r2SCAN meta-GGA predicts that InAlGe2 [P4/mmm, No. 123] has an enthalpy of formation of 0.28 eV atom⁻¹.

r2SCAN meta-GGA gives CaLa2PtAl3Ge2 [Amm2, No. 38] an enthalpy of formation of -0.87 eV atom⁻¹.

HSE06 hybrid DFT predicts that Nb4TaMo [P-3m1, No. 164] has an enthalpy of formation of -0.04 eV atom⁻¹.

DFT (PBEsol) gives InSc2AlSb4 [R3m, No. 160] an enthalpy of formation of -0.22 eV atom⁻¹.

LAK predicts that Sc2S3 [C2/c, No. 15] (remark: doubtful: it includes the strain energy of another functional's geometry) has an enthalpy of formation of -2.18 eV atom⁻¹. In the lab, Sc2S3 (Fddd) shows a formation enthalpy of -1171.5 kJ/mol (298 K).

r2SCAN meta-GGA gives Ba2Mg2O2SeTe [P3m1] an enthalpy of formation of -2.25 eV atom⁻¹.

BEEF-vdW gives LaPtN [P42/mmc, No. 131] an enthalpy of formation of -0.90 eV atom⁻¹.

DFT-LDA gives Ti3IrAgIn3 [P-6, No. 174] an enthalpy of formation of -0.37 eV atom⁻¹.

PET-OMat-S (machine-learned potential) gives LaYAg2 [Fm-3m] an enthalpy of formation of -0.29 eV atom⁻¹.

PET-OMat-S (machine-learned potential) gives CuSbTe [Pmn21, No. 31] an enthalpy of formation of 0.00 eV atom⁻¹.

PET-OMat-S (machine-learned potential) gives Ni10SnSb [C2/m, No. 12] an enthalpy of formation of -0.08 eV atom⁻¹.

r2SCAN meta-GGA predicts that CaAuAs [P63mc, No. 186] (remark: doubtful: it includes the strain energy of another functional's geometry) has an enthalpy of formation of -0.98 eV atom⁻¹.

DFT (PBEsol) predicts that ZrAuGa [F-43m, No. 216] has an enthalpy of formation of -0.59 eV atom⁻¹.

RPA@r²SCAN predicts that WC-type VN (remark: doubtful: it includes the strain energy of another functional's geometry) has an enthalpy of formation of -1.17 eV atom⁻¹. Experiment gives VN (face centred cubic, Fm-3m) a formation enthalpy of -218 kJ/mol.

DFT-LDA gives Cs2Ag2TiS4 [C222, No. 21] an enthalpy of formation of -1.15 eV atom⁻¹.

MACE-MPA-0 (machine-learned potential) predicts that Ba4SrAu2O8 [I4/mmm, No. 139] has an enthalpy of formation of -2.00 eV atom⁻¹.